[r2SCAN] beta-Si3N4 (space group P63/m), Re on Si's site, in its lowest form at each charge (remark: the supercell may bias an open shell's anisotropy; not checked against measurements): dΔE_f/dε for (001) in-plane biaxial strain (positive in tension), q = +1, εF = 0 at the VBM = -142 meV/%, lowest slope of formation energy vs. tensile strain among defect orientations, uniaxial stress along [100], charge +1, Fermi level at the valence band maximum = -102 meV/%, max. dE_f/dε over orientations (uniaxial stress ∥ [100], tensile ε > 0, q = +1, EF = E_VBM) = 13 meV/%
[DD-r2SCAN] monoclinic gallium oxide, nitrogen-for-oxygen substitution (N_O), minimum-energy configuration at every charge state (remark: the supercell may bias an open shell's anisotropy; not checked against measurements): strain derivative of the formation energy in charge state 0 under tensile biaxial strain in the (001) plane = -69 meV/%, strain derivative of the defect formation energy under uniaxial tension along [100], charge state 0 = -19 meV/%
[DD-r2SCAN] InGaZnO4 (space group P2/m), Fe on Ga's site, with its cations ordered, in its lowest form at each charge (remark: the supercell may bias an open shell's anisotropy; not checked against measurements): strain derivative of the formation energy in charge state 0 under tensile biaxial strain in the (001) plane = -17 meV/%, strain derivative of the defect formation energy under uniaxial tension along [100], charge state 0 = 0 meV/%
[DD-r2SCAN] α-quartz silica, technetium-for-silicon substitution (Tc_Si), minimum-energy configuration at every charge state (remark: the spin is unsure; the supercell may bias an open shell's anisotropy; not checked against measurements): strain derivative of the formation energy in charge state 0 under tensile biaxial strain in the (001) plane = -21 meV/%, strain derivative of the defect formation energy for uniaxial stress along [100] (tensile strain positive), charge state 0, minimum over defect orientations = -16 meV/%, strain sensitivity of the defect formation energy under [100] uniaxial tensile stress, signed maximum over orientations (q = 0) = 2 meV/%
[r2SCAN] monoclinic hafnium oxide (space group #14), tantalum-for-hafnium substitution (Ta_Hf), minimum-energy configuration at every charge state (remark: the supercell may bias an open shell's anisotropy; not checked against measurements): dΔE_f/dε for (001) in-plane biaxial strain (positive in tension), q = -1, εF = 0 at the VBM = -30 meV/%, ∂E_form/∂ε for [100] uniaxial loading with free lateral relaxation, tensile strain positive, charge -1, Fermi energy at the VBM = -58 meV/%
[HSEsol] magnesium oxide (MgO) (space group #225), lithium-for-magnesium substitution (Li_Mg), minimum-energy configuration at every charge state (remark: the supercell may bias an open shell's anisotropy; not checked against measurements): dΔE_f/dε for (001) in-plane biaxial strain (positive in tension), q = +1, εF = 0 at the VBM = -19 meV/%, lowest slope of formation energy vs. tensile strain among defect orientations, uniaxial stress along [110], charge +1, Fermi level at the valence band maximum = -29 meV/%, max. dE_f/dε over orientations (uniaxial stress ∥ [110], tensile ε > 0, q = +1, EF = E_VBM) = 11 meV/%
[r2SCAN] α-alumina (space group #167), interstitial nitrogen atom (N_i), minimum-energy configuration at every charge state (remark: the supercell may bias an open shell's anisotropy; not checked against measurements): strain derivative of the formation energy in charge state 0 under tensile biaxial strain in the (001) plane = -306 meV/%, strain derivative of the defect formation energy for uniaxial stress along [100] (tensile strain positive), charge state 0, minimum over defect orientations = -185 meV/%, strain sensitivity of the defect formation energy under [100] uniaxial tensile stress, signed maximum over orientations (q = 0) = -66 meV/%